Simulation summary

With GGA-PBE, we obtain for NbVN2 in P3m1, no. 156 (at 6 GPa) a change in volume of -2.569 %. With GLLB-SC, we obtain for Zn3Hg3Mg2S8 in P3m1, no. 156 (+2% biaxial strain in the (0001) plane, other dimensions held) a calculated smallest direct gap of 1.237 eV. Calculations on GeTi3O8 in C2, no. 5 with GGA-PBEsol yield an energy of formation of -2.67 eV/atom. With HSE06@PBE, we obtain for Sn2GeSeTe2 in P3m1, no. 156 (remark: doubtful: the step to a band edge, which was taken from another method's bands, may not hold here) a calculated smallest direct gap of 0.395 eV. Calculations on AlInO3 in R3c, no. 161 (+0.75% biaxial strain in the (0001) plane) with GGA-PBEsol (remark: without LO-TO splitting) yield a top optical phonon of 666 cm-1. Calculations on PbMgO2 in P4/nmm, no. 129 with GGA-PBEsol yield a volume of 18.0 Å³/atom. Calculations on NbTaN2 in C2, no. 5 (+0.5% biaxial strain in the (010) plane) with PET-MAD-S 1.6 (machine-learned potential) yield a volume of 11.5 Å³/atom. Calculations on CoAuSn8 in C222 with PW91 yield an energy of formation of -0.01 eV/atom. Calculations on Ga4Al2P3As3 in P3m1 with PBEsol0 yield a calculated smallest direct gap of 2.261 eV. With PET-OMat-S (machine-learned potential), we obtain for NbSnH4 in R-3m, no. 166 an energy of formation of 0.15 eV/atom. Calculations on YSc5N6 in Pmmm (-1% biaxial strain in the (001) plane) with MACE-MPA-0 (machine-learned potential) yield a volume of 11.9 Å³/atom. With GGA-PBEsol, we obtain for AlGa5P3As3 in Cm, no. 8 (-1% uniaxial strain along [100]) a hole mass (harmonic mean over directions) of 0.173 m_e, an energy relative to the unstrained cell of 0.606 meV/atom and a uniaxial stress, positive in tension of -0.899 GPa. With PET-OMat-S (machine-learned potential), we obtain for thorium diantimonide (ThSb2) in P4/nmm, no. 129 (-0.75% biaxial strain in the (110) plane) (remark: without LO-TO splitting) a top optical phonon of 142 cm-1. With MACE-MPA-0 (machine-learned potential), we obtain for AuLiTe in Fddd, no. 70 (remark: without LO-TO splitting) a top optical phonon of 291 cm-1. Calculations on In3P2As in I-4m2, no. 119 with GGA-PBEsol yield a volume of 26.3 Å³/atom. Calculations on lead zirconate titanate 50/50 (Pb2ZrTiO6) in P4/mmm, no. 123 with GGA-PBE (remark: doubtful) yield a mean electron mass of 0.27 m_e.